When tetragonal Cs2NiO2 (110) [I4/mmm, No. 139] (film thickness 9.2 Å) is calculated with DFT (PBEsol), the highest spin moment of any atom is 1.188 μ_B.
We ran HSE06 hybrid DFT on TiVP2Te6 [C2] (remark: doubtful) and found that its highest spin moment of any atom is 2.427 μ_B.
We ran DFT (PBE) on trigonal CeAgZnAs2 [P3m1, No. 156] and found that its highest spin moment of any atom is 0.896 μ_B.
We ran DFT (PBEsol) on orthorhombic FeAlF5 [Immm, No. 71] and found that its highest spin moment of any atom is 3.309 μ_B.
We ran revPBE on Sb-site Ti (6-fold site) in a sheet of Bi2Sb2S3Te3 (1 out of 4) and found that its highest spin moment of any atom is 0.565 μ_B.
When Rb2IrF6 [P-3m1] is calculated with DFT (PBE), the highest spin moment of any atom is 0.492 μ_B.
When CoAuIn2 [Cmmm] is calculated with r2SCAN meta-GGA (remark: doubtful), the highest spin moment of any atom is 1.716 μ_B.
We ran DFT (PBE) on a neutral Al-site vacancy in tetragonal ordered In0.5Al0.5N [I-42d, No. 122] (simulation box of 32 atoms) (remark: doubtful) and found that its highest spin moment of any atom is 0.446 μ_B.
When a 2D sheet of α-titanium tribromide (2-layer) is calculated with r2SCAN meta-GGA, the highest spin moment of any atom is 0.849 μ_B.
When wolframite-type manganese tungstate (001) (film thickness 5.0 Å) is calculated with PW91, the highest spin moment of any atom is 4.243 μ_B.
When the (001) facet of orthorhombic CrB (chromium monoboride) [Cmcm, No. 63] (film thickness 5.8 Å) is calculated with DFT (PBEsol) (remark: doubtful: differences from other cells or methods may come from unequal k-meshes, smearings or other settings), the highest spin moment of any atom is 1.008 μ_B.
We ran WC on Heusler VCo2Sn and found that its highest spin moment of any atom is 1.038 μ_B.